DFT results

1. PtTiO₄ (No. 65), start: HSE06: G0W0 from HSE06 minimum direct G0W0 band gap (HSE06 starting point) 1.73 eV, G0W0 offset of the lowest direct gap above the band gap (HSE06 starting point) 0.00 eV